r²SCAN predicts that Sc2MnInC in P4/mmm has a shortest Mn–C bond length of 2.02 angstrom, a shortest Sc–C bond length of 2.28 angstrom and a shortest Sc–In bond length of 3.05 angstrom.